{"formula": "Ir(111), with a quarter layer of O in fcc hollows (2×2)", "case": "Cl atom (bonded to Ir of the surface) of reacted Si2Cl6 (split into Cl2Si (on Ir and O), Cl3OSi (with O from the slab, on Ir) and Cl (on Ir)), coverage 0.98 per nm²", "xc": "r2SCAN+rVV10", "remark": "other products may be lower", "bond length between adsorbate Cl and surface Ir [angstrom]": 2.31, "height above the topmost non-hydrogen atom of the adsorbate-free surface [angstrom]": 1.1}